[the study of adsorption in HSE06+D4 (starting from r2SCAN's structures)] orthorhombic lanthanum dititanate (Cmc2_1), (010) surface plane: OH adsorption energy (HSE06+D4) = 2.22 eV